Within rev-vdW-DF2//r²SCAN+rVV10, the reaction O-H* + MoO2Cl2 → O-MoOCl2(OH)* on (0001)-oriented hexagonal La2O3 with a hydroxyl-terminated surface carrying 10.0 OH sites per nm² (cell footprint 1.20 nm²) (remark: r2SCAN+rVV10 missed its lab check on barriers; a higher saddle may lie on the way; includes a surface proton's move; other bonds change too; the saddle may be that of another motion; the slab has a lower form; the surface has many forms, and lower ones may exist) is found to have an activation barrier from the adsorbed state of 0.89 eV.
The reaction MoF6 → MoF5* + F* (opening one of the surface's Si-N bonds) on β-Si3N4(0001) with Si-H and NH surface densities of 6.0 and 6.0 nm⁻² (1.50 nm² slab cell, gas phase at 10 Pa) was studied in transition-state theory on rev-vdW-DF2//r²SCAN+rVV10 (remark: this method missed its lab check on sticking probabilities; includes a rearrangement of the surface; the adsorbed molecule has a nearly broken bond; the path was followed in a higher electronic state; the product can fall back, so it assumes a further step that takes 1 s; with estimated vibrations), where its base-10 logarithm of the per-site net rate in s⁻¹ at 150 °C, assuming no competing reactions equals -20.2, its base-10 logarithm of the per-site net rate in s⁻¹ at 250 °C, assuming no competing reactions equals -16.8, its base-10 logarithm of the per-site net rate in s⁻¹ at 350 °C, assuming no competing reactions equals -16.2 and its base-10 logarithm of the per-site net rate in s⁻¹ at 450 °C, assuming no competing reactions equals -15.7.
The reaction MoO2Br2 → MoO2Br* + Br* on bare W(110) (1.13 nm² cell) was studied in r²SCAN+rVV10 (remark: the saddle may be that of another motion), where its Mo–Br separation at the saddle point for the bond that breaks equals 4.13 Å, its minimum possible magnitude of the transition state's imaginary frequency equals 57 cm-1 and its zero-point correction to the TS energy referenced to the separated reactants equals 0.01 eV.
The reaction HfCl4 → HfCl3* + Cl* at a full inhibitor layer of butyl(dimethylamino)dimethylsilane (bound by SiMe2(nBu)(NMe2) + H* → SiC6H15* + C2H7N; 2.5 per nm²) on amorphous HfO2 with 6.7 OH per nm² (1.19 nm² cell) was studied in r²SCAN+rVV10 (remark: not checked against measurements; in the adsorbed product the ligand only bridges to the surface; one patch of a glass that a learned potential made; other bonds change too), where its reaction energy from the separated reactants to the adsorbed products equals -1.56 eV.
The reaction O-H* + SiH2Cl2 → O-SiH2Cl* + HCl on amorphous Al2O3 with 7.2×10¹⁴ OH/cm² (1.11 nm² slab cell, gas phase at 10 Pa) was studied in transition-state theory on rev-vdW-DF2//r²SCAN+rVV10 (remark: this method missed its lab check on sticking probabilities; a lower path may exist; an adduct forms first, over the path's highest saddle; includes a surface proton's move; one patch of a glass that a learned potential made; other bonds change too; the saddle covers only part of the step; the slab has a lower form), where its base-10 logarithm of the per-site net rate in s⁻¹ at 150 °C, assuming no competing reactions equals 2.1, its base-10 logarithm of the per-site net rate in s⁻¹ at 250 °C, assuming no competing reactions equals 1.6, its base-10 logarithm of the per-site net rate in s⁻¹ at 350 °C, assuming no competing reactions equals 1.3 and its base-10 logarithm of the per-site net rate in s⁻¹ at 450 °C, assuming no competing reactions equals 1.1.
Within rev-vdW-DF2//r²SCAN+rVV10, the reaction HfCp2Me2 → C12H15Hf* + H* (by C-H scission; HfCp2Me2 = bis(cyclopentadienyl)dimethylhafnium) at a full inhibitor layer of acetic acid (bound by AcOH → C2H3O2* + ½ H2; 7.6 per nm²), less one molecule per cell, on bare Ru(0001) (1.57 nm² cell) (remark: not checked against measurements; a higher saddle may lie on the way; from a constrained structure, not a true saddle; the inhibitors move aside, over an unknown barrier) is found to have an ETS relative to the separated reactants of 2.70 eV, an activation barrier from the adsorbed state of 3.12 eV and a change in transition-state energy on inhibition, inhibited minus uninhibited, most favourable site on each surface of 3.73 eV.
Within transition-state theory on optB88-vdW//r²SCAN+rVV10, the reaction O-H* + Mo(MeCp)(CO)2(NO) → O-Mo(CO)2(NO)* + MeCpH (Mo(MeCp)(CO)2(NO) = dicarbonyl(methylcyclopentadienyl)(nitrosyl)molybdenum) on amorphous Ta2O5 with 4.7×10¹⁴ OH/cm² (1.27 nm² slab cell, gas phase at 10 Pa) (remark: r2SCAN+rVV10 missed its lab check on sticking probabilities; an upper limit; one patch of a glass that a learned potential made; the slab has a lower form) is found to have a base-10 logarithm of the per-site net rate in s⁻¹ at 150 °C, assuming no competing reactions of 1.1, a base-10 logarithm of the per-site net rate in s⁻¹ at 250 °C, assuming no competing reactions of 1.4, a base-10 logarithm of the per-site net rate in s⁻¹ at 350 °C, assuming no competing reactions of 0.9 and a base-10 logarithm of the per-site net rate in s⁻¹ at 450 °C, assuming no competing reactions of 0.6.
The reaction hexyne → C6H9* + H* (by C-H scission, with the H going to the surface's N; hexyne = 3-hexyne) on bare cubic TaN(100), distorted (cell footprint 1.54 nm²) was studied in rev-vdW-DF2//r²SCAN+rVV10 (remark: not checked against measurements; a structure isn't fully relaxed; its electronic state is in doubt; other bonds change too; the ideal slab's distortion is peculiar to this cell), where its reaction energy from the separated reactants to the adsorbed products equals -1.79 eV.
Within rev-vdW-DF2//r²SCAN+rVV10, the reaction [C6H6N]* + Hf(MeCp)2Me2 → Me* + [C6H6N]Hf(MeCp)2Me (Hf(MeCp)2Me2 = dimethylbis(methylcyclopentadienyl)hafnium) at a full inhibitor layer of aniline (bound by aniline → C6H6N* + ½ H2; 5.4 per nm²), less one molecule per cell, on bare Cu(111) slab (cell footprint 1.48 nm²) (remark: not checked against measurements; a higher saddle may lie on the way; a lower path may exist; a surface atom is drawn up, over an unknown barrier; an inhibitor lifts off the surface, over an unknown barrier; an unconfirmed saddle) is found to have an ETS relative to the separated reactants of 1.51 eV and an activation barrier from the adsorbed state of 2.12 eV.
Within r²SCAN+rVV10, the reaction O-H* + Ru(PhEt)(Et-chd) → O-Ru(Et-chd)(PhEt·H)* (Ru(PhEt)(Et-chd) = (1-ethyl-1,4-cyclohexadiene)(ethylbenzene)ruthenium) on (0001) face of 4H-SiC with a single OH on every outermost silicon (cell footprint 0.98 nm²) (remark: on the hexagonally stacked one of this polytype's two terraces) is found to have an interatomic distance across the newly formed H–C bond in the relaxed product of 1.09 Å and an interatomic distance across the newly formed Ru–O bond in the relaxed product of 2.25 Å.
Within transition-state theory on rev-vdW-DF2//r²SCAN+rVV10, the reaction O-H* + MoO2Cl2 → O-MoO2Cl* + HCl on Si-OH/Ge-H-terminated Si0.5Ge0.5(100), every dimer having OH on its Si and H on its Ge, on alternate sides of the row (1.22 nm² slab cell, gas phase at 10 Pa) (remark: this method missed its lab check on sticking probabilities; a lower, reacted state exists; one random arrangement of the alloy) is found to have a base-10 logarithm of the per-site net rate in s⁻¹ at 150 °C, assuming no competing reactions of 1.9, a base-10 logarithm of the per-site net rate in s⁻¹ at 250 °C, assuming no competing reactions of 1.3, a base-10 logarithm of the per-site net rate in s⁻¹ at 350 °C, assuming no competing reactions of 0.9 and a base-10 logarithm of the per-site net rate in s⁻¹ at 450 °C, assuming no competing reactions of 0.7.
Within transition-state theory on r²SCAN+rVV10, the reaction Ru(EtCp)(NC4H4) → C11H12NRu* + H* (by C-H scission; Ru(EtCp)(NC4H4) = (ethylcyclopentadienyl)(pyrrolyl)ruthenium) on amorphous MoO3 with an OH density of 4.1 nm⁻², as a model of native Mo oxide (1.46 nm² slab cell, gas phase at 10 Pa) (remark: this method missed its lab check on sticking probabilities; an upper limit; from a constrained structure, not a true saddle; its electronic state is in doubt; one patch of a glass that a learned potential made; with estimated vibrations) is found to have a base-10 logarithm of the per-site net rate in s⁻¹ at 150 °C, assuming no competing reactions of -20.6, a base-10 logarithm of the per-site net rate in s⁻¹ at 250 °C, assuming no competing reactions of -15.5, a base-10 logarithm of the per-site net rate in s⁻¹ at 350 °C, assuming no competing reactions of -13.2 and a base-10 logarithm of the per-site net rate in s⁻¹ at 450 °C, assuming no competing reactions of -11.6.
H2 adsorbed on amorphous WO3 with 4.1 OH per nm² (a model of tungsten's native oxide), carrying the product of O-H* + Ru(dmbd)(CO)3 → O-Ru(CO)3(dmbd·H)* (cell footprint 1.46 nm²) was studied in r²SCAN+rVV10 (remark: one patch of a glass that a learned potential made), where its shortest H(molecule)–H(surface) distance equals 2.20 Å and its Q_Bader(adsorbate) equals 0.01 e.
The reaction Ru(tmm)(CO)3 → Ru(tmm)(CO)2* + CO* (Ru(tmm)(CO)3 = tricarbonyl(trimethylenemethane)ruthenium) at a full inhibitor layer of aniline (bound by aniline → C6H6N* + H*; 3.6 per nm²) on bare CoSi2(111), ending in a Si-Co-Si trilayer (1.10 nm² cell, gas at 10 Pa) was studied in transition-state theory on rev-vdW-DF2//r²SCAN+rVV10 (remark: not checked against measurements; a structure isn't fully relaxed; an upper limit; from a constrained structure, not a true saddle; the true top may be higher; with estimated vibrations), where its Arrhenius activation energy Ea with the adsorbed state as initial state, T = 250 °C equals 2.25 eV, its log10[k(250 °C)/s⁻¹] for the adsorbed precursor state reacting equals -11.0 and its log10 of the reactive sticking probability at 250 °C equals -24.7.
Within rev-vdW-DF2//r²SCAN+rVV10, the reaction HfCp2Me2 → Hf(C5H5)2Me* + Me* (HfCp2Me2 = bis(cyclopentadienyl)dimethylhafnium) on bare Mo(110) slab (cell footprint 1.12 nm²) (remark: r2SCAN+rVV10 missed its lab check on barriers; a higher saddle may lie on the way; a lower path may exist; other bonds change too; the adsorbed molecule has a nearly broken bond) is found to have an activation barrier from the adsorbed state of 0.00 eV.
HfCl4 adsorbed on a full inhibitor layer of (dimethylamino)dimethyl(octyl)silane (bound by SiMe2(nOct)(NMe2) + H* → SiC10H23* + C2H7N; 2.8 per nm²) on amorphous SiO2 with 4.1×10¹⁴ OH/cm² (1.45 nm² slab cell, gas phase at 10 Pa) was studied in transition-state theory on optB88-vdW//r²SCAN+rVV10 (remark: not checked against measurements; one patch of a glass that a learned potential made; the slab has a lower form; with estimated vibrations), where its log10 of the equilibrium fractional coverage of the molecular (non-dissociated) precursor state at 250 °C, ignoring its reactions equals -5.5.
H2 adsorbed on AlN(0001), with NH2 on three in four of the top Al atoms and NH3 on the rest, carrying the product of Ru(chd)(CO)3 → Ru(chd)(CO)2* + CO (cell footprint 1.00 nm²) was studied in transition-state theory on r²SCAN+rVV10 (remark: not checked against measurements; the polar slab has an unscreened field), where its molecular desorption activation energy from the local Arrhenius slope at 250 °C equals 0.27 eV, its log10 of the attempt frequency for molecular desorption in s⁻¹ at 250 °C equals 15.4, its lg(k_des/s⁻¹), molecular desorption, T = 150 °C equals 12.2 and its lg(k_des/s⁻¹), molecular desorption, T = 250 °C equals 12.8.
MoF6 adsorbed on GaN(0001), with OH on three in four of the top Ga atoms and H2O on the rest (1.05 nm² cell) was studied in transition-state theory on HSE06-D3(BJ)//r²SCAN+rVV10 (remark: not checked against measurements; includes a surface proton's move; the polar slab has an unscreened field; the slab has a lower form), where its molecular desorption activation energy from the local Arrhenius slope at 250 °C equals 1.63 eV, its lg(k_des/s⁻¹), molecular desorption, T = 150 °C equals -0.4, its lg(k_des/s⁻¹), molecular desorption, T = 250 °C equals 3.3, its lg(k_des/s⁻¹), molecular desorption, T = 350 °C equals 5.8 and its lg(k_des/s⁻¹), molecular desorption, T = 450 °C equals 7.6.
Within transition-state theory on optB88-vdW//r²SCAN+rVV10, the reaction Ru(EtCp)2 → C14H17Ru* + H* (by C-H scission; Ru(EtCp)2 = bis(ethylcyclopentadienyl)ruthenium) at a full inhibitor layer of acetic acid (bound by AcOH → C2H3O2* + ½ H2; 6.8 per nm²), less one molecule per cell, on bare Co(0001) slab (1.47 nm² slab cell, gas phase at 10 Pa) (remark: not checked against measurements; with estimated vibrations) is found to have an Arrhenius activation energy Ea with the adsorbed state as initial state, T = 250 °C of 1.14 eV and a log10[k(250 °C)/s⁻¹] for the adsorbed precursor state reacting of 2.1.
The reaction Mo(MeCp)(CO)2(NO) → O* + C8H7MoNO2* (Mo(MeCp)(CO)2(NO) = dicarbonyl(methylcyclopentadienyl)(nitrosyl)molybdenum) at a full inhibitor layer of aniline (bound by aniline → C6H6N* + ½ H2; 4.5 per nm²) on pristine (100) surface of TiN (1.78 nm² slab cell, gas phase at 10 Pa) was studied in transition-state theory on rev-vdW-DF2//r²SCAN+rVV10 (remark: not checked against measurements; from a constrained structure, not a true saddle; its electronic state is in doubt; the final products' energy is unknown; with estimated vibrations), where its base-10 logarithm of the per-site net rate in s⁻¹ at 150 °C, assuming no competing reactions equals -45.9, its base-10 logarithm of the per-site net rate in s⁻¹ at 250 °C, assuming no competing reactions equals -37.8 and its base-10 logarithm of the per-site net rate in s⁻¹ at 350 °C, assuming no competing reactions equals -32.3.
Within transition-state theory on rev-vdW-DF2//r²SCAN+rVV10, bis(ethylcyclopentadienyl)ruthenium adsorbed on a full inhibitor layer of butanethiol (bound by BuSH + OH* → C4H9S* + H2O; 3.8 per nm²), less one molecule per cell, on disordered RuO2 layer on Ru(0001), with 3.8 OH per nm² (a model of ruthenium's native oxide) (1.57 nm² cell) (remark: not checked against measurements; its electronic state is in doubt; one patch of a glass that a learned potential made; the reference layer relaxed to a lower form; with estimated vibrations) is found to have a molecular desorption activation energy from the local Arrhenius slope at 250 °C of 0.71 eV, a lg(k_des/s⁻¹), molecular desorption, T = 150 °C of 9.8, a lg(k_des/s⁻¹), molecular desorption, T = 250 °C of 11.4 and a lg(k_des/s⁻¹), molecular desorption, T = 350 °C of 12.5.
Within r²SCAN+rVV10, H2O adsorbed on a full inhibitor layer of butanethiol (bound by BuSH → C4H9S* + ½ H2; 5.4 per nm²) on bare Pt(111) slab (cell footprint 1.67 nm²) (remark: this method missed its lab check on layers' densities and losses; the reference surface relaxed to a lower form) is found to have an E_ads of the molecule (negative = bound) of -0.30 eV.
Tetrakis(dimethylamido)hafnium adsorbed on bare Ta(110) (1.23 nm² cell) was studied in optB88-vdW//r²SCAN+rVV10 (remark: not checked against measurements), where its E_ads of the molecule (negative = bound) equals -2.91 eV.
The reaction Cl* + Hf(NEtMe)4 → NEtMe* + HfCl(NEtMe)3 (Hf(NEtMe)4 = tetrakis(ethylmethylamido)hafnium) on Si(100)-2×1:Cl, with a single Cl on every dimer atom (cell footprint 1.18 nm²) was studied in rev-vdW-DF2//r²SCAN+rVV10 (remark: not checked against measurements), where its overall reaction energy, separated reactants to separated products equals -0.74 eV and its reaction energy including product desorption, relative to the separated reactants, with the surface annealed equals -0.86 eV.